| Formula | Space group | Case | Functional | Vacuum work function [eV] |
|---|---|---|---|---|
| Ga7Rb | R-3m | (11-20) surface | r2SCAN meta-GGA | 3.71 |
| Heusler InZrAu2 | - | (211) surface | r2SCAN meta-GGA | 4.12 |